crystal & symmetry & case & method & remark & result \\
\hline
tetragonal SrPdSb & I4₁md, tetragonal & (100) facet, film thickness 6.7 Å & DFT (PBEsol) & doubtful & DOS near E_F (about ±0.2 eV) 0.688 states/eV per atom \\
tetragonal Y₅Pd₄Ga & P4/mmm, tetragonal & (110) facet, film thickness 7.4 Å & r2SCAN meta-GGA & - & DOS near E_F (about ±0.2 eV) 0.698 states/eV per atom \\
cubic V₂CrMn & Fm3̄m, cubic & (110) facet, film thickness 8.1 Å & r2SCAN meta-GGA & - & DOS near E_F (about ±0.2 eV) 0.938 states/eV per atom \\
orthorhombic Zr₂ZnAl & Amm2, orthorhombic & (010) facet, film thickness 5.0 Å & r²SCAN+rVV10+SOC & - & DOS near E_F (about ±0.2 eV) 1.159 states/eV per atom \\
La₂Rh₂Zn & - & thin (001)-oriented layer, ≈12-Å-thick layer, indices in the ordered crystal's lattice basis & DFT (PBEsol) & - & DOS near E_F (about ±0.2 eV) 0.649 states/eV per atom \\
rhombohedral LaFe₂Si & R3̄m, rhombohedral & - & r2SCAN meta-GGA & - & DOS near E_F (about ±0.2 eV) 0.732 states/eV per atom; average band velocity magnitude at E_F 3.599 10⁵ m/s; degree of spin polarisation around E_F -12.89 %; largest on-site spin moment 2.181 μ_B \\
orthorhombic perovskite sodium iron trifluoride & - & (001) facet, film thickness 8.1 Å & DFT (PBEsol) & - & DOS near E_F (about ±0.2 eV) 0.636 states/eV per atom; degree of spin polarisation around E_F -100 %; largest on-site spin moment 3.512 μ_B \\
ThZn4 & I4/mmm & (100) surface, 8.4 Å film & optPBE-vdW & - & DOS near E_F (about ±0.2 eV) 0.815 states/eV per atom \\
tetragonal TaMoN & P4/nmm, tetragonal & (110) facet, film thickness 8.7 Å & DFT (PBEsol) & - & DOS near E_F (about ±0.2 eV) 0.476 states/eV per atom \\
tetragonal Sc₃BiTe₂ & I4/mmm, tetragonal & - & HSE06 hybrid DFT & - & DOS near E_F (about ±0.2 eV) 0.499 states/eV per atom \\
Rh₅Zn & - & thin (101)-oriented layer, around 10 Å thick, {331} surface in the parent cubic setting & HSE12s & - & DOS near E_F (about ±0.2 eV) 0.770 states/eV per atom \\
orthorhombic MgRhSi₂ & Cmcm, orthorhombic & (010) facet, film thickness 13.4 Å & r2SCAN meta-GGA & - & DOS near E_F (about ±0.2 eV) 0.258 states/eV per atom \\
tetragonal Nb₄GaSb₂ & I4/mcm, tetragonal & (101) facet, film thickness 8.9 Å & HSE06 hybrid DFT & - & DOS near E_F (about ±0.2 eV) 0.445 states/eV per atom \\
Pd3Te4 & R-3m & (10-11) surface, 3.5 Å film & v2-sregTM & - & DOS near E_F (about ±0.2 eV) 0.344 states/eV per atom \\
YPd2Si2 & - & (100) film, about 8 Å thick, with Pt for the outermost Pd & HSE06 hybrid DFT & - & DOS near E_F (about ±0.2 eV) 0.358 states/eV per atom \\
tetragonal SrPd₂InSi & P4/nmm, tetragonal & (100) facet, film thickness 4.3 Å & optB88-vdW & doubtful & DOS near E_F (about ±0.2 eV) 0.497 states/eV per atom \\
tetragonal W₃MoCr₂ & P4/mmm, tetragonal & (110) facet, film thickness 4.3 Å & r2SCAN meta-GGA & - & DOS near E_F (about ±0.2 eV) 1.133 states/eV per atom \\
CaMgGa₂Al & - & thin (100)-oriented layer, thickness ≈ 11 Å, In substituted for the outermost Al & HSE06 hybrid DFT & - & DOS near E_F (about ±0.2 eV) 0.327 states/eV per atom \\
tetragonal PdPb₂ & I4/mcm, tetragonal & (100) facet, film thickness 13.8 Å & HSE06 hybrid DFT & - & DOS near E_F (about ±0.2 eV) 0.449 states/eV per atom \\
tetragonal CrAl₈ & I4/mmm, tetragonal & - & r²SCAN+rVV10 & - & DOS near E_F (about ±0.2 eV) 0.464 states/eV per atom; degree of spin polarisation around E_F 5.43 %; largest on-site spin moment 3.077 μ_B \\
orthorhombic Zr₃PtN & Cmcm, orthorhombic & - & r2SCAN meta-GGA & - & DOS near E_F (about ±0.2 eV) 0.485 states/eV per atom \\
Sr2YS3 & P-3m1 & (11-20) surface, 8.1 Å film & r²SCAN+D3(BJ) & - & DOS near E_F (about ±0.2 eV) 0.340 states/eV per atom \\
Sc2In2S & R-3m & (11-20) surface, 7.0 Å film & r²SCAN+SOC & doubtful & DOS near E_F (about ±0.2 eV) 0.612 states/eV per atom \\
orthorhombic La₂Ni₂Au & Cmmm, orthorhombic & (110) facet, film thickness 11.3 Å & DFT-LDA & - & DOS near E_F (about ±0.2 eV) 0.850 states/eV per atom \\
tetragonal Ti₃ZnAl₂ & P4/mmm, tetragonal & - & r2SCAN meta-GGA & - & DOS near E_F (about ±0.2 eV) 0.846 states/eV per atom \\
1T-tantalum carbosulfide & - & two-dimensional crystal, number of layers: 2 & TM & - & DOS near E_F (about ±0.2 eV) 0.277 states/eV per atom \\
In2Te & C2/m & - & r2SCAN meta-GGA & - & DOS near E_F (about ±0.2 eV) 0.344 states/eV per atom \\
rhombohedral CaScSe₂ & R3̄m, rhombohedral & (112̄0) facet, film thickness 7.9 Å & DFT (PBEsol) & - & DOS near E_F (about ±0.2 eV) 0.562 states/eV per atom \\
L12 Fe₃Ga & - & (311) facet, film thickness 4.3 Å & r²SCAN+rVV10 & - & DOS near E_F (about ±0.2 eV) 0.574 states/eV per atom; degree of spin polarisation around E_F -34.97 %; largest on-site spin moment 3.005 μ_B \\
tetragonal Rh₈Cu & I4/mmm, tetragonal & (110) facet, film thickness 16.9 Å & DFT (PBEsol) & - & DOS near E_F (about ±0.2 eV) 1.698 states/eV per atom \\
Pd₂Ni & - & thin (001)-oriented layer, around 12 Å thick, {110} surface in the parent cubic setting & mBEEF & - & DOS near E_F (about ±0.2 eV) 0.765 states/eV per atom; degree of spin polarisation around E_F -54.72 %; largest on-site spin moment 1.248 μ_B \\
orthorhombic Sc₃SeS₂ & Immm, orthorhombic & (001) facet, film thickness 11.1 Å & optB86b-vdW & - & DOS near E_F (about ±0.2 eV) 0.623 states/eV per atom \\